{"formula": "zinc-blende AlAs (110)", "case": "4.0 Å film", "experiment": "AlAs (F-43m): ionisation energy = 6 eV", "xc": "PBEsol", "ionisation energy [eV]": 5.7}
{"formula": "Rb2ClBr (110)", "sg": "No. 123", "case": "5.8 Å film", "xc": "PBE", "conduction band minimum below the vacuum level [eV]": 1.5}
{"formula": "AlGaAu (110)", "sg": "No. 216", "case": "4.3 Å film", "xc": "PBE", "work function φ [eV]": 4.4}
{"formula": "vaesite (NiS2)", "case": "point defect Sn(Ni), 1 in 8", "xc": "PBEsol", "energy of substitution [eV]": 1.4}